DFT results

[RPBE ΔSCF on r²SCAN+rVV10 geometries] clean Mo(110), Si atom (in SiH3; bonded to 3 H, and to 3 Mo of the surface) of the adsorbed product of the step SiH4 → SiH3* + H*, θ = 0.89 nm⁻² (remark: not checked against measurements; the product may have lower forms): Si 2p3/2 binding energy shift relative to Si bonded to 4 H in gas-phase SiH4, with the work function of the adsorbate-free surface added = -2.91 eV
[r²SCAN ΔSCF on r²SCAN+rVV10 geometries] (101) surface of α-cristobalite SiO2 with NH2 at a coverage of 4.9 nm⁻², Si atom (in C3H9Si; bonded to 3 C, and to N of the surface) of the adsorbed product of the step N-H* + SiMe3(NMe2) → N-SiMe3* + HNMe2, θ = 0.61 nm⁻² (remark: not checked against measurements; one of several forms of this termination; the surface is metastable, as it has a lower form; the product may have lower forms): E_B(Si 2p3/2) − E_B(Si 2p3/2, Si bonded to N and 3 C in SiMe3(NMe2) gas) = -0.88 eV, initial-state part of the Si 2p3/2 shift (relative to Si bonded to N and 3 C in gaseous SiMe3(NMe2)) = -0.28 eV, final-state (screening) part of the Si 2p3/2 shift (relative to Si bonded to N and 3 C in gaseous SiMe3(NMe2)) = -0.60 eV
[PBEsol ΔSCF on r²SCAN+rVV10 geometries] bare (0001) surface of α-Al2O3, Si atom (in Cl5Si2; bonded to 3 Cl and Si) of reacted Si2Cl6 (split into Cl5Si2 (on Al and O) and Cl (on Al)), θ = 0.73 nm⁻² (remark: not checked against measurements; other products may be lower): Si 2p3/2 binding energy shift relative to Si bonded to 3 Cl and Si in gas-phase Si2Cl6 = -1.77 eV
[PBEsol ΔSCF on r²SCAN+rVV10 geometries] Ru(0001)-(2×2) with 0.25 ML of O in hcp sites, Si atom (in Cl2Si; bonded to 2 Cl, and to O and Ru of the surface) of reacted SiHCl3 (split into Cl2Si (on O and Ru), H (on Ru) and Cl (on Ru)), θ = 0.99 nm⁻² (remark: not checked against measurements; other products may be lower): Si 2p3/2 core-level shift relative to Si bonded to H and 3 Cl in gas-phase SiHCl3, with the work function of the adsorbate-free surface added = -3.43 eV